Computed values

trigonal Ag2MgBaP2O8 (P-3) | DFT (PBEsol) | static k value 14
monoclinic Al2Na2As3 (P2_1/c), +1.2% biaxial strain parallel to (010) | HSE06 hybrid DFT | calculated band gap 1.9 eV
monoclinic Li4SiGeS6 (Cm) | SOGGA | mean atomic volume 19 Å³/atom
tetragonal YLa5Se4 (I4/m) | SG4 | formation energy per atom -1.3 eV atom⁻¹
SrNi4O8 (R-3m) | SCAN+rVV10 | DOS within ~0.4 eV of EF 0.378 states/eV per atom | spin polarization ratio near the Fermi energy 17.12 % | largest single-site spin moment (m_max) 1.613 μ_B
Zr2PdZn (Fm-3m) | DFT-LDA | DOS within ~0.2 eV of EF 1.374 states/eV per atom | mean Fermi speed 2.770 10⁵ m/s
trigonal MnCa2S3 (P-3m1), lattice fixed to that of Ca2MgS3 | r2SCAN+SOC | magnetic moment per atom 0.8 μ_B/atom
monoclinic IrFe2 (C2/m) | v2-sregTM | DOS within ~0.2 eV of EF 1.015 states/eV per atom | spin polarization ratio near the Fermi energy 1.09 % | largest single-site spin moment (m_max) 2.454 μ_B
monoclinic VSCl (C2/m), -0.8% axial strain in the [010] direction | rev-vdW-DF2 | strain energy Es 0.621 meV atom⁻¹ | longitudinal stress in uniaxial tension (+) or compression (−) -0.890 GPa
rhombohedral IrCo3Cu4Te8 (R-3m) | r2SCAN meta-GGA | DOS within ~0.4 eV of EF 0.296 states/eV per atom
tetragonal Cd2SnFe3 (P4/mmm) | HSE06 hybrid DFT (remark: doubtful: it includes the strain energy of another functional's geometry) | formation energy per atom 0.5 eV atom⁻¹
hexagonal Sc3BN4 (P-6m2) | DFT (PBEsol) | formation energy per atom -1.1 eV atom⁻¹
ScY2AlGaN5 (Cm) | r2SCAN meta-GGA | mean distance d_avg of the 4 nearest atoms from the Y site 2.277 Å
orthorhombic Sn4Ca2Eu (Immm) | r2SCAN meta-GGA | formation energy per atom -0.6 eV atom⁻¹
tetragonal AlGa3In4As8 (P-4m2) | Hartree-Fock | calculated band gap 6.6 eV
cubic Pd3Sb (Pm-3m), lattice fixed to that of Ni3Sb | revTPSS | DOS within ~0.2 eV of EF 0.508 states/eV per atom | mean Fermi speed 4.954 10⁵ m/s